Calculated properties

HSE gives zinc replacing aluminum in K$_2$H$_2$AlOF$_5$ in Cmcm (sublattice concentration 1/4) a lattice constant a of 9.517 Å, a lattice constant b of 7.981 Å, a lattice constant c of 7.711 Å, a mean distance from the doped site to its 6 nearest neighbours of 1.940 Å and a change in volume per atom of 0.603 %.
r²SCAN predicts that a neutral Zr vacancy in Mg2ZrO4 in C2/m (42-atom cell) has a net spin moment of the cell of 4 μB and a largest spin moment on one atom of 0.760 μB.